{"compound": "LiNO3·3H2O", "space_group": "Cmcm", "method": "r²SCAN+rVV10 shifted to the HSE06 gap", "long-wavelength index of refraction": 1.51, "electronic part of the relative permittivity (εel)": 2.28, "589 nm refractive index": 1.52, "birefringence Δn at long wavelengths": 0.188, "Δn at 589 nm": 0.200, "Vd": 50, "measured": "refractive index 1.365 (single crystal, at 589 nm, least principal value)"}
{"compound": "Ca2NiZn7", "space_group": "P-4m2", "method": "r2SCAN meta-GGA", "ε″ (interband, 0.5 eV)": 147, "ε″ (interband, 0.75 eV)": 56, "ε″ (interband, 1 eV)": 32, "ε″ (interband, 1.25 eV)": 22, "ε″ (interband, 1.5 eV)": 17, "ε″ (interband, 2 eV)": 11}
{"compound": "Ag2Zn8Al", "space_group": "C2/m", "method": "r2SCAN meta-GGA", "wavelength of the dip in reflectivity [nm]": 400, "reflectance at the dip [%]": 74}
{"compound": "Sc3Ni6P5", "space_group": "Pmmn", "method": "r2SCAN meta-GGA", "average QTAIM atomic volume of Sc [Å3]": 10.3, "average QTAIM atomic volume of Ni [Å3]": 11.6, "average QTAIM atomic volume of P [Å3]": 16.7}
{"compound": "ScTiRuO6", "space_group": "P-31c", "method": "HSE06 hybrid DFT", "computed bandgap [eV]": 2.48}
{"compound": "Mn2FeI6", "space_group": "C2/m", "method": "r²SCAN+U+rVV10", "mean local plus induced spin moment per Mn atom [μB]": 5, "mean local plus induced spin moment per Fe atom [μB]": 4}
{"compound": "Nb2MnSi3", "space_group": "P63/mmc", "method": "r2SCAN meta-GGA", "remark": "metallic, and in good metals electrons carry most of the heat", "B/G ratio": 1.62, "longitudinal wave velocity [km/s]": 7.57, "shear-wave speed cs [km/s]": 4.41, "Debye velocity [km/s]": 4.89, "Debye temperature (ΘD) [K]": 613, "minimal lattice thermal conductivity (k_min) [W m-1 K-1]": 1.6}
{"compound": "HfTaC2", "space_group": "P4/mmm", "method": "r2SCAN meta-GGA", "ρλ figure of merit along the worst transport axis [×10⁻¹⁶ Ω m²]": 10.5}
{"compound": "La6RhBi2", "space_group": "P-62m", "method": "r²SCAN+rVV10", "electronic density of states at the Fermi level N(EF) [per eV per atom]": 0.83}
{"compound": "Mg2AuGa", "space_group": "Fm-3m", "method": "r2SCAN meta-GGA", "computed bandgap [eV]": 0.00}
{"compound": "Mg14HfAl", "space_group": "Amm2", "method": "r2SCAN meta-GGA", "occupation n_5d per Hf atom": 3.9, "barycentre of the filled part of the Hf 5d band referenced to the Fermi energy [eV]": -1.34, "occupation n_3p per Al atom": 3.3, "barycentre of the filled part of the Al 3p band referenced to the Fermi energy [eV]": -2.60}
{"compound": "Sr2MgAu4Si3", "space_group": "P-4m2", "method": "r2SCAN meta-GGA", "computed bandgap [eV]": 0.00}
{"compound": "C3H10Cl2N2Pt", "space_group": "Pbcm", "method": "r²SCAN+rVV10", "computed bandgap [eV]": 2.27}
{"compound": "Sc3BC3", "space_group": "Cmcm", "method": "HSE06 hybrid DFT", "computed bandgap [eV]": 0.00}
{"compound": "Ta4NbMo3", "space_group": "Pmmm", "method": "r2SCAN meta-GGA", "L* (CIELAB colour)": 76, "a* coordinate in CIELAB color space": 3, "CIE b*": 0.00, "C* (CIELAB color)": 3}
{"compound": "CaTi2O5", "space_group": "Pbam", "method": "r2SCAN meta-GGA", "electron DOS effective mass [m_0]": 3.7, "effective density of states in the conduction band at 300 K [cm⁻³]": 1.8e+20, "energy offset of the second conduction band from the first [eV]": 0.00, "effective mass of a hole (m*h) [m_0]": 2.7, "hole DOS mass mdh [m_0]": 8.4, "effective valence band density of states (300 K) [cm⁻³]": 6.1e+20}
{"compound": "SrCuW2O8", "space_group": "P-1", "method": "HSE06 hybrid DFT", "computed min. direct gap [eV]": 3.77, "computed E_gap with SO coupling [eV]": 3.64}
{"compound": "Ag2BiTeO6", "space_group": "R-3", "method": "r2SCAN meta-GGA", "EFG tensor eigenvalue Vzz for Ag [×10²¹ V/m²]": 8.44, "EFG asymmetry parameter η at the Ag site": 0.00, "EFG tensor eigenvalue Vzz for Bi [×10²¹ V/m²]": -1.47, "EFG asymmetry parameter η at the Bi site": 0.00, "Bi quadrupolar coupling magnitude [MHz]": 15.0, "highest-frequency Bi NQR line [MHz]": 2.50}
{"compound": "HfFeIn5", "space_group": "P4/mmm", "method": "r2SCAN meta-GGA", "bulk modulus [GPa]": 80}
{"compound": "Rb6HBr3F2", "space_group": "C2/m", "method": "r²SCAN+rVV10", "average electron effective mass [m_0]": 0.97}
{"compound": "Y2CoNiSi4", "space_group": "Amm2", "method": "r2SCAN meta-GGA", "average interband contribution to Im(ε) in the 800–2500 nm range": 23}
{"compound": "LaNiGa", "space_group": "C2/m", "method": "r2SCAN meta-GGA", "minimum Ni–Ga interatomic distance [Å]": 2.43, "minimum La–Ni interatomic distance [Å]": 2.67}
{"compound": "CsC2AsH6Se2", "space_group": "C2/c", "method": "r2SCAN meta-GGA", "electron DOS effective mass [m_0]": 0.71, "effective density of states in the conduction band at 300 K [cm⁻³]": 1.5e+19, "energy offset of the second conduction band from the first [eV]": 0.29, "effective mass of a hole (m*h) [m_0]": 2.4, "hole DOS mass mdh [m_0]": 2.9, "effective valence band density of states (300 K) [cm⁻³]": 1.2e+20}
{"compound": "Li4NpS5", "space_group": "I4/m", "method": "r2SCAN meta-GGA", "VB1–VB2 splitting in the spin channel of the VBM [eV]": 0.00}